First-principles data

- Co4GaGe3 in R3, double counting: fixed, bands: r2scan, kelvin: 300: r2SCAN+DMFT at 300 K with a fixed double counting (remark: with mostly assumed scattering) κ_e(300 K) from paramagnetic DMFT 6.0 W/mK